Computed values

r2SCAN+rVV10 gives the reaction O-Sn(NMe2)3* + H2O2 → O-Sn(NMe2)2(OOH)* + HNMe2 (co-reactant's ligand exchange; following O-H* + Sn(NMe2)4 → O-Sn(NMe2)3* + HNMe2; the grafted Sn is bonded to one O of the surface) on α-cristobalite SiO$_{2}$(101) at a hydroxyl coverage of 4.9 nm⁻² (one OH per silanol Si) (1.63 nm² cell) a Sn–O interatomic distance for the new bond in the product structure of 2.03 Å and a H–O interatomic distance for the new bond in the product structure of 0.97 Å.
PBEsol on HSE06 geometries predicts that the point defect $\mathrm{Rh_{i}}$ in wurtzite gallium(III) nitride (space group #186) (charge 0, spin 1/2, about C1 symmetry, nucleus: N with 4 Ga at 1.91 to 2.12 Å and 1 Rh at 2.29 Å, 2.29 Å from the atom with the most spin) has an isotropic ¹⁴N hfcc of 10.7 MHz, an axial part b of the ¹⁴N hyperfine interaction (A∥ = a$_{iso}$ + 2b) of 3.61 MHz, a ¹⁴N quadrupole coupling constant e²qQ/h of 0.97 MHz and a Voronoi atomic spin population ρ of 0.073 electrons.
r2SCAN on HSE06 geometries gives the $\mathrm{Al_{Zr}}$–$\mathrm{V_{O}}$ complex in ordered Hf$_{0.5}$Zr$_{0.5}$O$_{2}$ (space group #7) (polar orthorhombic phase, Hf and Zr in alternate (001) planes, charge 0, spin 1/2, on the O site with 2 Hf and 2 Zr at a mean 2.19 Å, about C1 symmetry, nucleus: Hf with 6 O at 2.03 to 2.25 Å, 3.44 Å from the atom with the most spin) (remark: hardly checked against measurements for such a metal; the isotropic part lacks core polarization) an isotropic hyperfine coupling constant of ¹⁷⁷Hf of 12.1 MHz and an axial part (A∥ − A$_{iso}$)/2 of the ¹⁷⁷Hf hyperfine tensor of 5.83 MHz.
a mean-field microkinetic model on optB88-vdW//rev-vdW-DF2 (worse than guessing on published processes) gives Ni grown by thermal ALD on Ni(111) from Ni(dmap)2/H$_{2}$O (doses: 10 Pa for 2 s then 100 Pa for 10 s, with 5 s purges, dmap: 1-dimethylamino-2-propoxide) (remark: this model missed its lab check; the model has no sink for the precursor's carbon, so any that stays limits growth; self-limited growth, with solid C favoured; not yet steady) a net areal density of Ni atoms added per cycle at 100 °C of 0.21 atoms/nm².
PBEsol on r2SCAN+rVV10 geometries predicts that an isolated slab with 6 metal-atom layers built from bulk P21/c Hf$_{0.5}$Zr$_{0.5}$O$_{2}$ in the (111) orientation (Hf and Zr in alternate planes, bare, doped with 1 Sr for Hf and 1 O vacancy per 49 Å² cell, dopants in the second cation layer) (remark: not checked against measurements) has an energy to dissolve NaCl-structure SrO in the host and precipitate monoclinic HfO$_{2}$ of 0.140 eV per Sr and a change in vacuum-level discontinuity on dopant incorporation (surface near the dopants minus remote surface) of -0.30 eV.
LAK on r2SCAN geometries predicts that an O atom (bonded to 2 In and 1 Ga; 3.05 Å from the defect) at an O vacancy holding two H (charge +2; as one H on metal and a hydroxyl; the missing O was bonded to 2 In and 2 Ga; nearest metals Ga at 1.9 Å, In at 2.2 Å, In at 2.3 Å, Ga at 3.3 Å and Ga at 3.5 Å) in amorphous indium gallium oxide with an atomic In:Ga ratio of 2:1 (remark: such values missed their lab check; a learned potential made the glass) has a ¹⁷O quadrupole coupling constant (C_Q) of -4.13 MHz.
r2SCAN molecular dynamics gives the recoil ejection of F from the surface of amorphous Al$_{2}$O$_{3}$ bearing F, in a rearranged configuration (kick along the outward normal to the F atom, which has 1 F-Al bond to the surface and is outermost, 1.11 nm² cell at 0 K) (remark: not checked against measurements; a learned potential made the glass) an estimated asymptotic outward kinetic energy of F for an initial recoil energy of 8.471 eV of 0.17 eV and an estimated asymptotic outward kinetic energy of F for an initial recoil energy of 10.15 eV of 2.26 eV.
HSE06 hybrid DFT predicts that Mg on C's site next to a vacancy of C in C (space group Fd-3m) (charge +1, spin 3/2, about C2h symmetry, nucleus: C with 3 C at 1.48 to 1.52 Å and 1 Mg at 2.10 Å, 2.79 Å from the atom with the most spin, mean of 4 alike) (remark: a state with opposed spins is lower; the ground state is unsure) has an isotropic HFCC for ¹³C of 31.4 MHz, a ¹³C anisotropic hyperfine parameter b (A∥ = a + 2b) of 11.3 MHz, a Voronoi atomic spin population ρ of 0.295 electrons, a s contribution to the site's PAW-sphere spin magnetisation of 0.019 electrons and a PAW-sphere p spin population of the atom of 0.181 electrons.
r2SCAN meta-GGA gives the $\mathrm{P_{In}}$–$\mathrm{Si_{In}}$ complex in ZB indium(III) phosphide (in its lowest form at each charge) a relaxation volume (charge state +2, electron reservoir at the VBM) of -23.6 Å³, an Ω$_{rel}$ for q = +2 with E$_{F}$ at the conduction-band minimum of 3.8 Å³, a min. slope of formation energy vs. (001) biaxial tensile strain across orientational variants of the defect, q = +2, E$_{F}$ = VBM of 61 meV/%, a maximum dE_f/dε over defect orientations for biaxial tensile strain in the (001) plane, q = +2, E$_{F}$ at the VBM of 107 meV/%, a lowest slope of formation energy vs. tensile strain among defect orientations, uniaxial stress along [110], charge +2, Fermi level at the valence band maximum of -13 meV/% and a maximum strain derivative of the defect formation energy over orientations, uniaxial tension along [110], charge state +2, Fermi level at the VBM of 78 meV/%.
RPBE//rev-vdW-DF2 predicts that CH$_{4}$ on CH$_{3}$-precovered Ir(211) (8.2 CH$_{3}$/nm²) (1.09 nm² cell) (remark: the same calculation in rev-vdW-DF2 missed its lab check on clean surfaces) has an E$_{ad}$ (negative = bound) of 0.07 eV and a ΔE$_{ads}$ relative to the clean surface (positive = weaker adsorption) of -0.10 eV.
r2SCAN meta-GGA gives Re diffusion in bulk fcc Rh (remark: this method missed its lab check; not relaxed in its magnetic state) an E$_{a}$ (diffusion, incl. any defect formation) of 4.43 eV.
PBEsol ΔSCF on r2SCAN+rVV10 geometries gives a Ti atom (bonded to 4 N, and to 2 Al of the surface) of intact adsorbed Ti(NMe2)4 on bare Al(111) (coverage 0.91 per nm²) (remark: its lab check passed, but had no case like this; partly dissociated, with a bond stretched by over 18%; its calibration, in a metal, may not carry over; less sure for a transition metal in a compound) a Ti 2p3/2 core-level binding energy (CLBE, Fermi-level reference, aligned to one measured peak) of 455.08 eV.